DFT results

When a V_O–N pair near the amorphous Al$_2$O$_3$/β-Ga$_2$O$_3$($\bar{2}$01) heterointerface (1.1 Å inside β-phase Ga$_2$O$_3$ from interface #1) is calculated with HSE06 (remark: one site in one model; shallow levels aren't counted), the preferred charge state for Fermi level at VBM (β-Ga$_2$O$_3$) is 1 e and the stable charge state at E$_F$ = CBM of β-Ga$_2$O$_3$ is -1 e.